First-principles data

Calculations on a neutral oxygen-site vacancy (site 1 of 3) in tetragonal RbLaRu₂O₆ [P4/mmm] (vs. pure elements, 30 atoms/cell) with DFT (r2SCAN) (remark: doubtful: it includes the strain energy of another functional's geometry) yield an energy of formation of 3.10 eV.

Calculations on triclinic TaCuAl₁₀ [P1̄] with DFT (PBEsol) yield a DOS near E_F (about ±0.4 eV) of 0.430 states/eV per atom.

With DFT (PBE), we obtain for a neutral selenium-site vacancy (site 3 of 4) in hexagonal WMo₃Se₈ [P6̄m2] (vs. pure elements, 36 atoms/cell) (remark: doubtful: it includes the strain energy of another functional's geometry) an energy of formation of 2.48 eV.

With DFT (PBEsol), we obtain for triclinic Mg₆CdHgZn₄O₁₂ [P1] a calculated density of 5.010 g/cm³, a mean distance to the closest neighbouring atom of 1.987 Å, a unit-cell edge length a of 6.224 Å, a b lattice parameter of 6.224 Å, a unit-cell edge length c of 8.833 Å and a mean interatomic distance between cadmium and its 4 nearest neighbouring atoms of 2.181 Å.

Calculations on monoclinic SnGeSi₁₀ [Pm] with mBJ yield a directionally averaged hole effective mass (harmonic mean) of 0.300 mₑ.

With DFT (PBEsol), we obtain for the (010) surface plane of monoclinic Sn₂PbSi [P2₁/m] (4.4 Å thick) a DOS near E_F (about ±0.2 eV) of 0.465 states/eV per atom.

With DFT (PBEsol), we obtain for the (110) surface plane of ThSi2-type barium digermanide [I4₁/amd] (5.0 Å thick) a WF of 2.82 eV.

Calculations on a zinc substitutional on gallium in tetragonal InGaBi₂ [P4̄m2] (Zn doping level: 12.5%) with DFT (LDA) yield a DOS near E_F (about ±0.4 eV) of 0.394 states/eV per atom.